First-principles data

Compound  Symmetry  Case  Method  Typical distance from Sn to the nearest Sn [Å]  Typical distance from Sn to the nearest Al [Å]  Typical distance from Al to the nearest Al [Å]
Al  Fm-3m  randomly placed Sn atoms on Al sites, 12.0 per 100 lattice sites  DFT-PBEsol  3.13  2.91  2.79